DFT results

At the vdW-DF2 level, Rh$_2$Pt$_9$Au (space group #123) shows a DOS within ~0.4 eV of E$_F$ of 1.745 states/eV per atom.

According to r2SCAN, bismuth-site ruthenium in tetradymite-type Bi$_2$Se$_2$Te (on 1 of 14 sublattice sites) (remark: doubtful: it includes the strain energy of another functional's geometry) has a substitutional energy of 1.4 eV.

According to r2SCAN+rVV10, sulfur-site chlorine in ordered NbWS$_{0.5}$Te$_{3.5}$ (space group #156) (on 1 of 4 sublattice sites) has a unit-cell parameter a of 3.563 Å, a c-axis lattice parameter of 27.73 Å, an avg. dopant–NN distance (3 neighbors) of 2.601 Å and a relative change in volume per atom of 0.228 %.

According to HSE06, the (100) facet of BaNiAuP (space group #129) (3.9 Å thick film) has a calculated lowest direct band-gap energy E$_{dir}$ of 0.838 eV.

According to r2SCAN, Ta$_2$VNi$_6$Zn$_3$ (space group #65) has a mean Ta–neighbor distance (12 nearest neighbors) of 2.661 Å.

According to HSE06, zinc metasilicate (space group #62) has a calculated lowest direct band-gap energy E$_{dir}$ of 5.904 eV.

At the r2SCAN level, Sb substituting for Zr in a sheet of ZrNbSe4 (1 in 6) shows a calculated HOMO-LUMO energy gap ΔE$_{HL}$ of 0.000 eV.

At the HSE06 level, neutral hydrogen in an interstitial position in CdZn$_6$S$_7$ (space group #160) (cell size N$_{atoms}$ = 42) (remark: doubtful) shows a net spin magnetisation per cell of 0.500 μ_B and a maximum local spin moment of 0.124 μ_B.

At the HSE06 level, tungsten-site cobalt in barium tungstate (space group #15) (on 1 of 4 sublattice sites) shows a substitutional energy of 9.5 eV.

According to PET-OMat-S (machine-learned potential), Hf2CuGa (space group Fm-3m) has a K$_0$ of 127 GPa.

According to PBEsol, ScHf$_2$Co$_4$Si$_4$ (space group #12) (remark: doubtful: it relaxed to a cell whose proportions differ from the given one's by over 8%) has a DOS within ~0.4 eV of E$_F$ of 0.636 states/eV per atom.

According to PBEsol+DMFT, Cr$_3$GaHfSe$_8$ (space group #160) has a largest local d moment surviving at long times in the paramagnet of 3.250 μ_B and a maximum equal-time d-shell moment of 3.459 μ_B.